Computed values

Nb4Ru (space group P-1), neutral interstitial H atom (H_i), 35-atom simulation cell, Ru-rich chemical potentials / PET-OMAD-S (machine-learned potential) / formation energy: -0.2 eV
P3Pd6Y2 (space group P31m), neutral P antisite on the Pd site (PPd) (10-fold site), 33-atom host supercell, chemical potentials taken from the elemental phases / WC (remark: doubtful: it includes the strain energy of another functional's geometry) / formation energy: 0.4 eV
Al4CeGe2Pt (space group R-3m), neutral Ce antisite on the Al site (CeAl) (4-fold site), 32-atom host supercell, chemical potentials taken from the elemental phases / PBEsol / formation energy: 1.6 eV
Sb2Se4V (space group C2/m), neutral missing vanadium atom (Va_V) (site 2 of 2), 28-atom host supercell, chemical potentials taken from the elemental phases / HSE06 (remark: doubtful: it includes the strain energy of another functional's geometry) / formation energy: 3.3 eV
Br3Cs4H (space group Cmmm), neutral H self-interstitial (H_i), 32-atom host supercell, chemical potentials taken from the elemental phases / r2SCAN+D3(BJ)-ATM (remark: doubtful: it includes the strain energy of another functional's geometry) / formation energy: 0.7 eV
ScSe (space group P63/mmc), neutral Sc vacancy, 32-atom cell, Sc-rich / SevenNet-0 (machine-learned potential) / formation energy: 0.6 eV
CGe4Si5 (space group I-4), neutral missing C atom (VC), 40-atom host supercell, chemical potentials taken from the elemental phases / LAK (remark: doubtful: it includes the strain energy of another functional's geometry) / formation energy: 3.1 eV
SnGe3Si6 (space group I-4m2), neutral Ge vacancy (site 1 of 2), 30-atom cell, from the pure elements / HSE06 (remark: doubtful: it includes the strain energy of another functional's geometry) / formation energy: 4.3 eV
BiCu3S4 (space group I-42m), neutral missing Bi atom (VBi), 32-atom host supercell, chemical potentials taken from the elemental phases / HSE06 (remark: doubtful: it includes the strain energy of another functional's geometry) / formation energy: 3.8 eV
Ge7Si (space group Pm), neutral Ge interstitial, 64-atom cell, Ge-rich / LDA (remark: doubtful: it includes the strain energy of another functional's geometry) / formation energy: 2.6 eV
B4InSb5 (space group Cm), neutral In antisite on the Sb site (InSb) (next to 3 B), 30-atom host supercell, chemical potentials taken from the elemental phases / r2SCAN / formation energy: 0.8 eV
MgV2Ga4 (space group I4/mmm), neutral Mg vacancy, 28-atom cell, from the pure elements / SOGGA11 (remark: doubtful: it includes the strain energy of another functional's geometry) / formation energy: 0.1 eV
ordered In0.25Ga0.75P0.75As0.25 (space group Cm), neutral P antisite on the Ga site (PGa) (site 1 of 4), 32-atom host supercell, chemical potentials taken from the elemental phases / PBEsol / formation energy: 2.5 eV
Au3Ag7Zn (space group P3), neutral Ag vacancy (next to 7 Ag, 2 Au and 2 Zn), 33-atom cell, from the pure elements / r2SCAN+SOC (remark: doubtful: it includes the strain energy of another functional's geometry) / formation energy: 0.8 eV
S6Se2Sn3Ti (space group C2), neutral S antisite on the Sn site (SSn) (next to 4 S and 2 Se), 24-atom host supercell, chemical potentials taken from the elemental phases / PBEsol / formation energy: 2.0 eV
Co3La7Y (space group P3), neutral Y antisite on the La site (YLa) (site 3 of 3), 33-atom host supercell, chemical potentials taken from the elemental phases / PBEsol / formation energy: 0.0 eV